Calculated properties

r2SCAN+rVV10 gives the etch step *Al + *OH + HBr(g) → *Al-Br + H2O(g) (HBr turning OH into H2O) on slab of AlN(10-10) with one OH adsorbed at each top-layer Al site and one H at each top-layer N site (simulation cell of 0.93 nm²) (remark: the surface is metastable, as it has a lower form) a length of the new aluminum–bromine bond in the reaction product of 2.32 Å.